Calculated properties

Crystal & Space group & System & Functional & Remark & Result & lab value \\
\hline
(0001) C40 niobium disilicide surface & P6422 & 17.5 Å thin film & GGA-PBEsol & - & surface energy γ 2.53 J/m^2 & - \\
Ca4Al6O13 & I-43m & N substituting for O (4-fold site), 1 in 26 & GGA-PBE & doubtful & total spin moment per cell 1 Bohr magnetons; maximum site-projected spin moment 0.558 Bohr magnetons & - \\
Sc2InN3 & P-3m1 & neutral N vacancy (next to 3 In and 3 Sc), 24-atom cell, from the pure elements & PW91 & doubtful: it includes the strain energy of another functional's geometry & energy of formation 2.17 eV & - \\
tetragonal ordered Hf0.75Ti0.25O2 & I-42m & - & LDA & - & theoretical band-gap energy 3.35 eV & - \\
CdO & Fm-3m & (001) surface, 16.3 Å film & revPBE+D3(BJ) & - & theoretical band-gap energy 0.00 eV & CdO (Fm-3m): optical gap 2.29 eV (polycrystal, direct, Burstein-shifted, electron concentration 0.9 to 1.6e20 cm-3, photocurrent quantum yield spectra) \\
orthorhombic Zr2NbHfO8 & Fmm2 & - & GGA-PBEsol & - & unit-cell parameter a 7.139 angstrom; length of lattice vector b 7.139 angstrom; unit-cell edge length c 10.26 angstrom & - \\
NbHfSeSTe2 & - & Cl_{Se} defect in a sheet, 1 out of 6 & GGA-PBEsol & - & unit-cell parameter a 7.125 angstrom; length of lattice vector b 12.52 angstrom; vertical distance between the top and bottom atoms 3.920 angstrom; mean distance between the dopant and its 3 nearest neighbours 2.696 angstrom; relative variation of the area per atom -0.486 % & - \\
PtPdSi2 & Pmn21 & - & r²SCAN & - & electronic density of states near the Fermi level (within about 0.4 eV) 0.254 states/eV per atom & - \\
orthorhombic Rb2S3 (dirubidium trisulfide) & Cmc21 & - & GGA-PBEsol & - & theoretical minimum vertical band gap 1.318 eV & - \\
orthorhombic NbTaO5 & Pmm2 & v_{O}[0] defect (site 2 of 7), 28-atom supercell, elemental reference states & SevenNet-l3i5 (machine-learned potential) & - & energy of formation 4.86 eV & - \\
orthorhombic MoSiO4 & Cmmm & - & GGA-PBE & - & lowest optical-branch frequency at the BZ center (negative for an imaginary mode) 138.0 cm^-1 & - \\
Sn2SiGe7C10 & C2 & - & GFN1-xTB (tight binding) & - & K0 166 GPa & - \\
rhombohedral NiClI & R3m & nanosheet, N = 3 layers & LDA & - & maximum site-projected spin moment 1.177 Bohr magnetons & - \\
trigonal Zr2HfN3 & P-3m1 & v_{N}[0] defect (site 2 of 4), calculated in a cell of 36 atoms & GGA-PBE & - & mean outward relaxation of the nearest neighbours around the defect 0.040 angstrom; largest displacement of a host atom 0.075 angstrom & - \\
α-PbO2-type zinc(II) fluoride & - & Cu_{Zn} defect, x_Cu = 12.5% & r²SCAN0+D4 & - & theoretical gap between the highest occupied and lowest unoccupied levels 6.058 eV; total spin moment per cell 1 Bohr magnetons; maximum site-projected spin moment 0.865 Bohr magnetons & - \\
rhombohedral MgCaSiCO6 & R3 & - & MACE-MPA-0 (machine-learned potential) & - & K0 77 GPa & - \\